bare Al(111), ordered monolayer of the carboxylic acid C8H8O2 (R-COOH → RCOO* + ½ H2, R = benzyl), 4.84 molecules per nm², 2 per cell / BEEF-vdW on rev-vdW-DF2 geometries (remark: not checked against measurements; a thicker slab binds a little more weakly) / ΔE_rxn per molecule (vs uncoated surface + gas, negative if favourable) -1.69 eV
Cu(110) (clean surface), ordered monolayer of the amine C6H7N (R-NH2 → RNH2*, R = phenyl), 4.46 molecules per nm², 2 per cell / BEEF-vdW on rev-vdW-DF2 geometries (remark: not checked against measurements; a thicker slab binds a little more weakly) / ΔE_rxn per molecule (vs uncoated surface + gas, negative if favourable) -0.54 eV
clean RuAl(110) surface, ordered monolayer of the thiol C8H18S (R-SH → RS* + ½ H2, R = octyl), 5.32 molecules per nm², 2 per cell / r2SCAN+rVV10 on rev-vdW-DF2 geometries (remark: not checked against measurements; r2SCAN+rVV10's magnetism here may be an artefact) / ΔE_rxn per molecule (vs uncoated surface + gas, negative if favourable) -2.65 eV / Φ_bare 4.81 eV
Ta(110) (clean surface), ordered monolayer of the alcohol C10H5F17O (R-OH → RO* + ½ H2, R = 1H,1H,2H,2H-perfluorodecyl), 3.72 molecules per nm², 2 per cell / rev-vdW-DF2 (remark: not checked against measurements) / ΔE_rxn per molecule (vs uncoated surface + gas, negative if favourable) -2.80 eV / reaction energy per unit area relative to the uncoated surface and gas-phase molecules (negative = favorable) -10.4 eV/nm² / Φ_bare 5.06 eV
clean GaN(10-10) surface, ordered monolayer of the amine C6H7N (R-NH2 → RNH2*, R = phenyl), 4.06 molecules per nm², 2 per cell / r2SCAN+rVV10 on rev-vdW-DF2 geometries (remark: not checked against measurements; protons moved, so the layer isn't quite the equation's product) / ΔE_rxn per molecule (vs uncoated surface + gas, negative if favourable) -2.69 eV
adsorbate-free rutile-type GeO2(110), ordered monolayer of the phosphonic acid C6H7O3P (R-PO(OH)2 → RPO3H* + H*, R = phenyl, H* on a surface anion), 3.74 molecules per nm², 2 per cell / optB88-vdW on rev-vdW-DF2 geometries (remark: not checked against measurements; sensitive to the slab's thickness; a proton has passed between the heads, so the equation gives their average form) / ΔE_rxn per molecule (vs uncoated surface + gas, negative if favourable) -3.09 eV
clean RuO2(110) surface, ordered monolayer of the phosphonic acid C12H27O3P (R-PO(OH)2 → RPO3H* + H*, R = dodecyl, H* on a surface anion), 5.1 molecules per nm², 2 per cell / rev-vdW-DF2 (remark: not checked against measurements; r2SCAN+rVV10's magnetism here may be an artefact; not every molecule is bonded to the surface; protons moved, so the layer isn't quite the equation's product; without spin, though the layer may be magnetic) / ΔE_rxn per molecule (vs uncoated surface + gas, negative if favourable) -3.32 eV / reaction energy per unit area relative to the uncoated surface and gas-phase molecules (negative = favorable) -16.9 eV/nm²
bare tetragonal SrTiO3(001), SrO-ended, ordered monolayer of the thiol C10H5F17S (R-SH → RS* + H*, R = 1H,1H,2H,2H-perfluorodecyl, H* on a surface anion), 3.3 molecules per nm², 1 per cell / BEEF-vdW on rev-vdW-DF2 geometries (remark: not checked against measurements) / ΔE_rxn per molecule (vs uncoated surface + gas, negative if favourable) -1.98 eV
theta-TaN(0001) terminated by Ta, ordered monolayer of the amine C12H27N (R-NH2 → RNH2*, R = dodecyl), 5.38 molecules per nm², 2 per cell / BEEF-vdW on rev-vdW-DF2 geometries (remark: not checked against measurements; the uncoated surface has a lower, rebuilt form) / ΔE_rxn per molecule (vs uncoated surface + gas, negative if favourable) -1.28 eV
bare anatase TiO2(101), ordered monolayer of the thiol C6H5F9S (R-SH → RS* + H*, R = 1H,1H,2H,2H-perfluorohexyl, H* on a surface anion), 2.07 molecules per nm², 2 per cell / BEEF-vdW on rev-vdW-DF2 geometries (remark: not checked against measurements; protons moved, so the layer isn't quite the equation's product) / ΔE_rxn per molecule (vs uncoated surface + gas, negative if favourable) -1.02 eV
Ag(111) (clean surface), ordered monolayer of the phosphonic acid C6H2F5O3P (R-PO(OH)2 → RPO3H* + ½ H2, R = pentafluorophenyl), 3.97 molecules per nm², 2 per cell / r2SCAN+rVV10 on rev-vdW-DF2 geometries (remark: not checked against measurements) / ΔE_rxn per molecule (vs uncoated surface + gas, negative if favourable) -1.85 eV / Φ_bare 4.55 eV
bare m-HfO2(001) surface, ordered monolayer of the carboxylic acid C8H8O2 (R-COOH → RCOO* + H*, R = benzyl, H* on a surface anion), 3.79 molecules per nm², 2 per cell / rev-vdW-DF2 (remark: not checked against measurements; the surface may rebuild to a lower form; includes a rearrangement of the surface) / ΔE_rxn per molecule (vs uncoated surface + gas, negative if favourable) -2.79 eV / reaction energy per unit area relative to the uncoated surface and gas-phase molecules (negative = favorable) -10.6 eV/nm²
unpassivated (0001) face of hexagonal La2O3, ordered monolayer of the carboxylic acid C7H6O2 (R-COOH → RCOO* + H*, R = phenyl, H* on a surface anion), 3.74 molecules per nm², 2 per cell / BEEF-vdW on rev-vdW-DF2 geometries (remark: not checked against measurements; includes a rearrangement of the surface) / ΔE_rxn per molecule (vs uncoated surface + gas, negative if favourable) -1.84 eV
Rh(111) (clean surface), ordered monolayer of the carboxylic acid C8H8O2 (R-COOH → RCOO* + ½ H2, R = benzyl), 4.6 molecules per nm², 2 per cell / optB88-vdW on rev-vdW-DF2 geometries (remark: not checked against measurements) / ΔE_rxn per molecule (vs uncoated surface + gas, negative if favourable) -1.41 eV
hydroxylated (0001) surface of α-Al2O3 with a bridging OH coverage of 15.3 per nm², ordered monolayer of the aminosilane C16H34F3NSi (O-H* + R-SiMe2(NMe2) → O-SiMe2R* + HNMe2, R = 12,12,12-trifluorododecyl), 2.04 molecules per nm², 2 per cell / BEEF-vdW on rev-vdW-DF2 geometries (remark: not checked against measurements) / ΔE_rxn per molecule (vs uncoated surface + gas, negative if favourable) -0.85 eV
Re(0001) (clean surface), ordered monolayer of the amine C6H7N (R-NH2 → RNH2*, R = phenyl), 4.36 molecules per nm², 2 per cell / r2SCAN+rVV10 on rev-vdW-DF2 geometries (remark: not checked against measurements; not every molecule is bonded to the surface) / ΔE_rxn per molecule (vs uncoated surface + gas, negative if favourable) -1.24 eV
bare Au(111), ordered monolayer of the alcohol C4H10O (R-OH → RO* + ½ H2, R = butyl), 5.49 molecules per nm², 2 per cell / optB88-vdW on rev-vdW-DF2 geometries (remark: not checked against measurements; without the herringbone reconstruction) / ΔE_rxn per molecule (vs uncoated surface + gas, negative if favourable) 0.44 eV
bare NiAl(110), ordered monolayer of the phosphonic acid C8H19O3P (R-PO(OH)2 → RPO3H* + ½ H2, R = octyl), 3.46 molecules per nm², 2 per cell / optB88-vdW on rev-vdW-DF2 geometries (remark: not checked against measurements) / ΔE_rxn per molecule (vs uncoated surface + gas, negative if favourable) -3.26 eV
Ir(111) (clean surface), ordered monolayer of the amine C18H39N (R-NH2 → RNH2*, R = octadecyl), 5.24 molecules per nm², 1 per cell / optB88-vdW on rev-vdW-DF2 geometries (remark: not checked against measurements; a thicker slab probably binds a little more strongly) / ΔE_rxn per molecule (vs uncoated surface + gas, negative if favourable) -2.92 eV
bare (010) facet of the β polymorph of Ga2O3, ordered monolayer of the sulfonic acid C4H10O3S (R-SO3H → RSO3* + H*, R = butyl, H* on a surface anion), 4.37 molecules per nm², 3 per cell / r2SCAN+rVV10 on rev-vdW-DF2 geometries (remark: not checked against measurements; the uncoated surface has a lower, rebuilt form) / ΔE_rxn per molecule (vs uncoated surface + gas, negative if favourable) -3.30 eV
clean AlN(10-10) surface, ordered monolayer of the thiol C11H24OS (R-SH → RS* + H*, R = 11-hydroxyundecyl, H* on a surface anion), 2.59 molecules per nm², 2 per cell / rev-vdW-DF2 (remark: not checked against measurements) / ΔE_rxn per molecule (vs uncoated surface + gas, negative if favourable) -3.92 eV / reaction energy per unit area relative to the uncoated surface and gas-phase molecules (negative = favorable) -10.2 eV/nm²
bare wurtzite ZnO(10-10), ordered monolayer of the carboxylic acid C12H22O2 (R-COOH → RCOO* + H*, R = undec-10-enyl, H* on a surface anion), 2.98 molecules per nm², 1 per cell / BEEF-vdW on rev-vdW-DF2 geometries (remark: not checked against measurements) / ΔE_rxn per molecule (vs uncoated surface + gas, negative if favourable) -2.84 eV
adsorbate-free rutile-type SnO2(110), ordered monolayer of the thiol C6H6S (R-SH → RS* + H*, R = phenyl, H* on a surface anion), 2.33 molecules per nm², 1 per cell / optB88-vdW on rev-vdW-DF2 geometries (remark: not checked against measurements; sensitive to the slab's thickness) / ΔE_rxn per molecule (vs uncoated surface + gas, negative if favourable) -2.47 eV
Ni(111) (clean surface), ordered monolayer of the phosphonic acid C12H24F3O3P (R-PO(OH)2 → RPO3H* + ½ H2, R = 12,12,12-trifluorododecyl), 4.81 molecules per nm², 1 per cell / optB88-vdW on rev-vdW-DF2 geometries (remark: not checked against measurements) / ΔE_rxn per molecule (vs uncoated surface + gas, negative if favourable) -2.89 eV
Co(0001) (clean surface), ordered monolayer of the thiol C6H5F9S (R-SH → RS* + ½ H2, R = 1H,1H,2H,2H-perfluorohexyl), 3.81 molecules per nm², 2 per cell / BEEF-vdW on rev-vdW-DF2 geometries (remark: not checked against measurements) / ΔE_rxn per molecule (vs uncoated surface + gas, negative if favourable) -1.77 eV / Φ_bare 5.14 eV
OH-saturated 4H-SiC(0001), each outermost Si carrying one OH, ordered monolayer of the silanetriol C11H26O4Si (O-H* + R-Si(OH)3 → O-Si(OH)2R* + H2O, R = 11-hydroxyundecyl), 4.07 molecules per nm², 1 per cell / rev-vdW-DF2 (remark: not checked against measurements; on the hexagonally stacked one of this polytype's two terraces; the silanes aren't cross-linked) / ΔE_rxn per molecule (vs uncoated surface + gas, negative if favourable) -1.34 eV / reaction energy per unit area relative to the uncoated surface and gas-phase molecules (negative = favorable) -5.5 eV/nm²
Ru(0001) (clean surface), ordered monolayer of the sulfonic acid C6H6O3S (R-SO3H → RSO3* + ½ H2, R = phenyl), 3.97 molecules per nm², 2 per cell / optB88-vdW on rev-vdW-DF2 geometries (remark: not checked against measurements) / ΔE_rxn per molecule (vs uncoated surface + gas, negative if favourable) -2.31 eV
bare m-ZrO2(001) surface, ordered monolayer of the thiol C8H18S (R-SH → RS* + H*, R = octyl, H* on a surface anion), 2.48 molecules per nm², 2 per cell / BEEF-vdW on rev-vdW-DF2 geometries (remark: not checked against measurements; the surface may rebuild to a lower form; includes a rearrangement of the surface) / ΔE_rxn per molecule (vs uncoated surface + gas, negative if favourable) -1.37 eV
clean TiN(100) surface, ordered monolayer of the amine C10H6F17N (R-NH2 → RNH2*, R = 1H,1H,2H,2H-perfluorodecyl), 3.2 molecules per nm², 2 per cell / BEEF-vdW on rev-vdW-DF2 geometries (remark: not checked against measurements) / ΔE_rxn per molecule (vs uncoated surface + gas, negative if favourable) -1.51 eV / Φ_bare 3.14 eV
Pt(111) (clean surface), ordered monolayer of the carboxylic acid C12H22O2 (R-COOH → RCOO* + ½ H2, R = undec-10-enyl), 5 molecules per nm², 1 per cell / BEEF-vdW on rev-vdW-DF2 geometries (remark: not checked against measurements) / ΔE_rxn per molecule (vs uncoated surface + gas, negative if favourable) -0.52 eV / Φ_bare 5.92 eV
bare WC(0001), ending in W, ordered monolayer of the phosphonic acid C10H6F17O3P (R-PO(OH)2 → RPO3H* + ½ H2, R = 1H,1H,2H,2H-perfluorodecyl), 3.42 molecules per nm², 1 per cell / optB88-vdW on rev-vdW-DF2 geometries (remark: not checked against measurements) / ΔE_rxn per molecule (vs uncoated surface + gas, negative if favourable) -3.95 eV
Ti(0001) (clean surface), ordered monolayer of the carboxylic acid C13H26O2 (R-COOH → RCOO* + ½ H2, R = dodecyl), 3.85 molecules per nm², 2 per cell / BEEF-vdW on rev-vdW-DF2 geometries (remark: not checked against measurements; r2SCAN+rVV10's magnetism here may be an artefact; a carboxylate has bent over, and binds through its carbon too; without spin, though the layer may be magnetic) / ΔE_rxn per molecule (vs uncoated surface + gas, negative if favourable) -5.17 eV